Computed values

## a-InGaZnO$_4$ (cooling rate 3 K/ps), Ga atom (neighbours O at 1.74, 1.76 and 1.78 Å; nearest metal Ga at 3.07 Å; 2.49 Å from the defect) at an O vacancy (charge +2; the missing O was bonded to 1 In, 1 Ga and 1 Zn; nearest metals Zn at 2.2 Å, Ga at 2.5 Å, In at 2.7 Å, Ga at 3.2 Å and In at 3.4 Å)
HSE06 ΔSCF on r2SCAN geometries results
remark: not checked against measurements; a learned potential made the glass; without the cell's charged background, about 0.2 eV higher per unit of positive charge
core-level Ga 2p binding-energy shift (relative to its element's mean in the defect-free film): 1.06 eV